First-principles data

Within DFT-PBE, a two-dimensional (2D) nanosheet of GeSb2S2Te2 is found to have a theoretical band gap of 0.3 eV.
Nb2TaCN2 (space group C2) (+1.2% equibiaxial strain in (100)) was studied in DFT (LDA), where its lattice constant a equals 6.353 Å, its lattice constant b equals 5.166 Å, its lattice constant c equals 4.144 Å, its density equals 10.38 g/cm³, its mean distance to the nearest neighbour equals 2.203 Å and its shortest distance from N to its first shell of neighbours equals 2.198 Å.
YInAlN3 (space group I4mm) (at 2.5 GPa) was studied in PBE0@PBE, where its theoretical smallest direct gap equals 2.791 eV.
FeZn2O3F (space group R-3c) was studied in PBE+U, where its volume equals 19 Å³/atom.